Calculated properties

rhodium metal (Rh) by HSE06 (remark: not checked against measurements) -> product ρλ of resistivity and mean free path (constant mean free path) 3.58 ×10⁻¹⁶ Ω m²
Sr$_3$Al$_2$Ge$_2$ (strontium aluminum germanide) in No. 71, r2SCAN-relaxed structure, a < b < c by LAK -> product ρλ of resistivity and mean free path (constant mean free path, along a) 26.4 ×10⁻¹⁶ Ω m², product ρλ of resistivity and mean free path (constant mean free path, along b) 36.9 ×10⁻¹⁶ Ω m², product ρλ of resistivity and mean free path (constant mean free path, along c) 497 ×10⁻¹⁶ Ω m², product ρλ of resistivity and mean free path (constant mean free path, from the conductivity's mean over directions) 44.8 ×10⁻¹⁶ Ω m²
intermetallic Lu$_3$Ru in No. 62, r2SCAN-relaxed structure, c < a < b by LAK -> product ρλ of resistivity and mean free path (constant mean free path, along a) 53.4 ×10⁻¹⁶ Ω m², product ρλ of resistivity and mean free path (constant mean free path, along b) 27.4 ×10⁻¹⁶ Ω m², product ρλ of resistivity and mean free path (constant mean free path, along c) 45.8 ×10⁻¹⁶ Ω m², product ρλ of resistivity and mean free path (constant mean free path, from the conductivity's mean over directions) 39.0 ×10⁻¹⁶ Ω m²
intermetallic LuAg$_2$ in No. 139, geometry optimized at the r²SCAN level by PBEsol -> product ρλ of resistivity and mean free path (constant mean free path, along a) 15.3 ×10⁻¹⁶ Ω m², product ρλ of resistivity and mean free path (constant mean free path, along c) 16.9 ×10⁻¹⁶ Ω m², product ρλ of resistivity and mean free path (constant mean free path, from the conductivity's mean over directions) 15.8 ×10⁻¹⁶ Ω m²
indium (In) in No. 139 by LAK (remark: not checked against measurements) -> product ρλ of resistivity and mean free path (constant mean free path, along a) 7.55 ×10⁻¹⁶ Ω m², product ρλ of resistivity and mean free path (constant mean free path, along c) 6.87 ×10⁻¹⁶ Ω m², product ρλ of resistivity and mean free path (constant mean free path, averaged over directions) 7.31 ×10⁻¹⁶ Ω m²
HfRuSi (hafnium ruthenium silicide) in No. 189, geometry optimized at the r²SCAN level by HSE06 -> product ρλ of resistivity and mean free path (constant mean free path, along a) 52.4 ×10⁻¹⁶ Ω m², product ρλ of resistivity and mean free path (constant mean free path, along c) 6.72 ×10⁻¹⁶ Ω m², product ρλ of resistivity and mean free path (constant mean free path, from the conductivity's mean over directions) 16.1 ×10⁻¹⁶ Ω m²
LuRuB2 in Pnma, r2SCAN structure, axes b < a < c by PBEsol -> product ρλ of resistivity and mean free path (constant mean free path, along a) 20.7 ×10⁻¹⁶ Ω m², product ρλ of resistivity and mean free path (constant mean free path, along b) 19.6 ×10⁻¹⁶ Ω m², product ρλ of resistivity and mean free path (constant mean free path, along c) 22.6 ×10⁻¹⁶ Ω m², product ρλ of resistivity and mean free path (constant mean free path, from the conductivity's mean over directions) 20.9 ×10⁻¹⁶ Ω m²
YRh2Si2 in I4/mmm, r2SCAN structure by HSE06 -> product ρλ of resistivity and mean free path (constant mean free path, along a) 20.5 ×10⁻¹⁶ Ω m², product ρλ of resistivity and mean free path (constant mean free path, along c) 11.7 ×10⁻¹⁶ Ω m², product ρλ of resistivity and mean free path (constant mean free path, from the conductivity's mean over directions) 16.4 ×10⁻¹⁶ Ω m²
L12 Al$_3$Lu, geometry optimized at the r²SCAN level by r2SCAN+SOC -> product ρλ of resistivity and mean free path (constant mean free path) 13.3 ×10⁻¹⁶ Ω m²
intermetallic CaCu$_2$Sn$_2$ in No. 12, r2SCAN-relaxed structure, b < c < a by r2SCAN+SOC -> product ρλ of resistivity and mean free path (constant mean free path, from the conductivity's mean over directions) 15.2 ×10⁻¹⁶ Ω m²
hexagonal HfRuP by r2SCAN+SOC (remark: not checked against measurements; the phonons aren't converged; the lattice has imaginary phonons at 295 K in one or more functionals) -> product ρλ of resistivity and mean free path (constant mean free path, along a) 34.2 ×10⁻¹⁶ Ω m², product ρλ of resistivity and mean free path (constant mean free path, along c) 8.10 ×10⁻¹⁶ Ω m², product ρλ of resistivity and mean free path (constant mean free path, averaged over directions) 16.5 ×10⁻¹⁶ Ω m²
intermetallic LuZn$_{12}$ in No. 139, geometry optimized at the r²SCAN level by LAK -> product ρλ of resistivity and mean free path (constant mean free path, along a) 20.3 ×10⁻¹⁶ Ω m², product ρλ of resistivity and mean free path (constant mean free path, along c) 10.9 ×10⁻¹⁶ Ω m², product ρλ of resistivity and mean free path (constant mean free path, from the conductivity's mean over directions) 15.7 ×10⁻¹⁶ Ω m²
Y2Ni3Si5 in Ibam, r2SCAN structure, axes c < a < b by r2SCAN+SOC -> product ρλ of resistivity and mean free path (constant mean free path, along a) 35.8 ×10⁻¹⁶ Ω m², product ρλ of resistivity and mean free path (constant mean free path, along b) 22.1 ×10⁻¹⁶ Ω m², product ρλ of resistivity and mean free path (constant mean free path, along c) 19.3 ×10⁻¹⁶ Ω m², product ρλ of resistivity and mean free path (constant mean free path, from the conductivity's mean over directions) 24.0 ×10⁻¹⁶ Ω m²
cubic CuIr$_2$S$_4$, geometry optimized at the r²SCAN level by HSE06 -> product ρλ of resistivity and mean free path (constant mean free path) 25.6 ×10⁻¹⁶ Ω m²
breithauptite (nickel antimonide), geometry optimized at the r²SCAN level by LAK -> product ρλ of resistivity and mean free path (constant mean free path, along a) 10.4 ×10⁻¹⁶ Ω m², product ρλ of resistivity and mean free path (constant mean free path, along c) 10.8 ×10⁻¹⁶ Ω m², product ρλ of resistivity and mean free path (constant mean free path, from the conductivity's mean over directions) 10.5 ×10⁻¹⁶ Ω m²
BaTiSe3 in P63/mmc, r2SCAN structure by HSE06 (remark: without dispersion, so weakly bound layers or chains may lie too far apart; its Fermi surface is small, so slight doping could change this greatly; this method found a gap on its coarse mesh, which may be false) -> product ρλ of resistivity and mean free path (constant mean free path, along a) 424 ×10⁻¹⁶ Ω m², product ρλ of resistivity and mean free path (constant mean free path, along c) 351 ×10⁻¹⁶ Ω m², product ρλ of resistivity and mean free path (constant mean free path, from the conductivity's mean over directions) 397 ×10⁻¹⁶ Ω m²
alpha-titanium by r2SCAN (VASP) (remark: not checked against measurements; the lattice has imaginary phonons at 295 K in one or more functionals) -> product ρλ of resistivity and mean free path (constant mean free path, along a) 13.0 ×10⁻¹⁶ Ω m², product ρλ of resistivity and mean free path (constant mean free path, along c) 10.5 ×10⁻¹⁶ Ω m², product ρλ of resistivity and mean free path (constant mean free path, averaged over directions) 12.1 ×10⁻¹⁶ Ω m²
ThCr2Si2-type YIr$_2$Si$_2$ by HSE06 (remark: not checked against measurements) -> product ρλ of resistivity and mean free path (constant mean free path, along a) 22.4 ×10⁻¹⁶ Ω m², product ρλ of resistivity and mean free path (constant mean free path, along c) 12.8 ×10⁻¹⁶ Ω m², product ρλ of resistivity and mean free path (constant mean free path, averaged over directions) 18.0 ×10⁻¹⁶ Ω m²
SrIrP (strontium iridium phosphide) in No. 198, geometry optimized at the r²SCAN level by PBEsol -> product ρλ of resistivity and mean free path (constant mean free path) 38.5 ×10⁻¹⁶ Ω m²
intermetallic CaAuAl in No. 62, crystal structure from r2SCAN, cell edges b, a, c in order of increasing length by r2SCAN -> product ρλ of resistivity and mean free path (constant mean free path, along a) 26.2 ×10⁻¹⁶ Ω m², product ρλ of resistivity and mean free path (constant mean free path, along b) 16.7 ×10⁻¹⁶ Ω m², product ρλ of resistivity and mean free path (constant mean free path, along c) 19.7 ×10⁻¹⁶ Ω m², product ρλ of resistivity and mean free path (constant mean free path, from the conductivity's mean over directions) 20.1 ×10⁻¹⁶ Ω m²
A15 V$_3$As in No. 223, geometry optimized at the r²SCAN level by r2SCAN -> product ρλ of resistivity and mean free path (constant mean free path) 24.1 ×10⁻¹⁶ Ω m²
Re$_3$N (rhenium nitride) in No. 187 by r2SCAN+SOC (remark: not checked against measurements) -> product ρλ of resistivity and mean free path (constant mean free path, along a) 10.5 ×10⁻¹⁶ Ω m², product ρλ of resistivity and mean free path (constant mean free path, along c) 6.39 ×10⁻¹⁶ Ω m², product ρλ of resistivity and mean free path (constant mean free path, averaged over directions) 8.63 ×10⁻¹⁶ Ω m²
V3CAs in Cmcm, r2SCAN structure, axes a < c < b by PBEsol -> product ρλ of resistivity and mean free path (constant mean free path, along a) 10.6 ×10⁻¹⁶ Ω m², product ρλ of resistivity and mean free path (constant mean free path, along b) 16.8 ×10⁻¹⁶ Ω m², product ρλ of resistivity and mean free path (constant mean free path, along c) 10.7 ×10⁻¹⁶ Ω m², product ρλ of resistivity and mean free path (constant mean free path, from the conductivity's mean over directions) 12.1 ×10⁻¹⁶ Ω m²
YPdSi in Pmmn, r2SCAN structure, axes a < c < b by PBEsol -> product ρλ of resistivity and mean free path (constant mean free path, along a) 17.6 ×10⁻¹⁶ Ω m², product ρλ of resistivity and mean free path (constant mean free path, along b) 25.6 ×10⁻¹⁶ Ω m², product ρλ of resistivity and mean free path (constant mean free path, along c) 43.3 ×10⁻¹⁶ Ω m², product ρλ of resistivity and mean free path (constant mean free path, from the conductivity's mean over directions) 25.2 ×10⁻¹⁶ Ω m²